First-principles data

Within HSE06-D3(BJ)//r2SCAN+rVV10 with a CCSD(T) cluster correction, the etch step (*O)Si(OH)3 + H2O(g) + H2O(g) → *OH + H2O(g) + Si(OH)4(g) (H2O breaking the last Si-O back bond, with a second H2O as the proton's relay; once the site has reacted with 2 H2O) on (10-10) α-quartz SiO2 bearing 7.6 vicinal OH groups per nm² (lateral cell size: 1.31 nm²) (remark: not checked against measurements) is found to have a co-adsorption energy of both molecules before reaction (negative if bound) of -1.25 eV.